First-principles data

Task: estimate the r²SCAN result for the CsCl-type RuAl(110) / L12 Al3Sc(111) junction (written bottom/top, 12:5 surface unit cells matched, mismatch strain up to 1.6%, each crystal twisted by 19° from the previous one (close-packed rows)) (remark: this method missed its lab check; an idealized interface; it has moments that may be an artifact).
Answer: W<sub>adh</sub> for RuAl (bottom)/Al<sub>3</sub>Sc (top) 3.35 J m-2

Task: estimate the RPBE result for the C54 TiSi2(001) / CsCl-type IrAl(110) junction (bottom-to-top sequence, commensurate at 5:8 surface unit cells, largest strain 1.2%, close-packed rows of consecutive crystals misoriented by 23°, indexed with a < b < c) (remark: the same calculation in r2SCAN missed its lab check; an idealized interface).
Answer: W<sub>adh</sub> for TiSi<sub>2</sub> (bottom)/IrAl (top) 2.42 J m-2

Task: estimate the PBEsol result for the bcc Mo(110) / 6 atomic planes of Ta-terminated anti-CdI2-type Ta2N(0001) / bcc Mo(110) junction (listed from the bottom up, matched at 9:8:9 surface cells, strained by up to 2.5%, close-packed rows parallel) (remark: the same calculation in r2SCAN missed its lab check; an idealized interface).
Answer: W<sub>ad</sub> between the Ta<sub>2</sub>N and the upper Mo 5.87 J m-2

Q: What does r2SCAN+rVV10 give for the coincidence interface of tetragonal MoSi2(110) with β-Si3N4(0001) (3:1 surface unit cells, twist angle 29.9°, in-plane strain in Si<sub>3</sub>N<sub>4</sub> of 3.1% and 2.8%) (remark: the same calculation in r2SCAN missed its lab check; an idealized interface; a lower structure may exist)?
A: The work of adhesion is 2.69 J m-2 and the W<sub>sep</sub> (each side retains its interfacial atoms) is 2.69 J m-2.

Q: What does PBEsol give for the hcp Ru(0001) / C40 NbSi2(0001) junction (lowest layer listed first, 3 and 1 surface cells matched, strain within 1.2%, close-packed rows parallel) (remark: the same calculation in r2SCAN missed its lab check; an idealized interface; a lower structure may exist)?
A: The W<sub>a</sub> for NbSi<sub>2</sub> over Ru is 5.30 J m-2.

Q: What does RPBE give for the fcc Al(111) / 4 atomic planes of rock-salt TiN(001) / fcc Al(111) junction (listed from the bottom up, matched at 12:10:12 surface cells, strained by up to 3.7%, close-packed rows parallel, the two leads aligned) (remark: the same calculation in r2SCAN missed its lab check; an idealized interface)?
A: The W<sub>ad</sub> between the TiN and the upper Al is 0.61 J m-2.

Q: What does r2SCAN+rVV10 give for the coincidence interface of Ir(111) with Ti(0001) (surface cell ratio 16:13, misorientation 13.9°, Ti strain ε1 = 2.7%, ε2 = 2.7%) (remark: the same calculation in r2SCAN missed its lab check; an idealized interface; the interface's composition is only metastable)?
A: The work of adhesion is 6.28 J m-2.

Q: What does r²SCAN give for the fcc Rh(111) / D022 Al3Ti(112) junction (written bottom/top, 13:3 surface unit cells matched, mismatch strain up to 2.2%, each crystal twisted by 21° from the previous one (close-packed rows)) (remark: this method missed its lab check; an idealized interface; it has moments that may be an artifact)?
A: The W<sub>a</sub> for Al<sub>3</sub>Ti over Rh is 4.34 J m-2.

Q: What does r²SCAN give for the hcp Ru(0001) / 7 atomic planes of Ti-terminated rock-salt TiN(111) / hcp Ru(0001) junction (listed from the bottom up, matched at 9:7:9 surface cells, strained by up to 1.6%, each crystal's close-packed rows turned from the last one's by 19° then 19°) (remark: this method missed its lab check; an idealized interface)?
A: The W<sub>ad</sub> between the TiN and the upper Ru is 5.13 J m-2.

Q: What does PBEsol give for the MnP-type NiSi(010) / CsCl-type NiAl(110) junction (written bottom/top, 3:8 surface unit cells matched, mismatch strain up to 2.8%, each crystal twisted by 6° from the previous one (close-packed rows)) (remark: the same calculation in r2SCAN missed its lab check; an idealized interface; a lower structure may exist)?
A: The W<sub>adh</sub> for NiSi (bottom)/NiAl (top) is 2.81 J m-2.

Q: What does r²SCAN give for the bcc Mo(110) / 3 atomic planes of Ta-terminated rock-salt TaN(111) / bcc W(110) junction (listed from the bottom up, matched at 6:5:6 surface cells, strained by up to 1.1%, each crystal's close-packed rows turned from the last one's by 19° then 19°) (remark: this method missed its lab check; an idealized interface)?
A: The Dupré work of adhesion W<sub>A</sub> between TaN and the Mo beneath it is 5.19 J m-2 and the W<sub>ad</sub> between the TaN and the upper W is 5.54 J m-2.

Task: estimate the r²SCAN result for the MnP-type NiSi(010) / C11b WSi2(110) junction (written bottom/top, 5:8 surface unit cells matched, mismatch strain up to 2.2%, each crystal twisted by 2° from the previous one (close-packed rows)) (remark: this method missed its lab check; an idealized interface).
Answer: W<sub>adh</sub> for NiSi (bottom)/WSi<sub>2</sub> (top) 3.26 J m-2